PBEsol gives a (100)-oriented surface of UNi2P2 in I4/mmm (film thickness 5.6 Å) (remark: doubtful) a surface energy of 2.11 J/m2.
r2SCAN+D3(BJ)+SOC predicts that gold incorporated on the silver sublattice in Ba4Rh2Ag in I-42d (1 of 4 replaced) (remark: doubtful: it includes the strain energy of another functional's geometry) has a substitution energy of -1.10 eV.
PET-OMat-S (machine-learned potential) predicts that the (0001) surface of Mg2In7 in P-31m (14.4 Å film) has a surface energy of 0.42 J/m2.
HSE06 gives neutral gallium on the ruthenium site (6-fold site) in Y3Ru3Ga8 in C2/m (28-atom supercell) a density of states within about 0.4 eV of the Fermi level of 0.385 states/eV per atom.